Computed values

ZrMn₂Al₅ in No. 139 / DFT-r2SCAN / electric field gradient V_zz at Zr 0.26 ×10²¹ V/m² / zirconium electric field gradient (EFG) asymmetry parameter 0.00 / magnitude of the Zr quadrupole coupling constant 1.09 MHz / highest-frequency Zr NQR line 0.328 MHz / electric field gradient V_zz at Mn 2.79 ×10²¹ V/m² / manganese electric field gradient (EFG) asymmetry parameter 0.00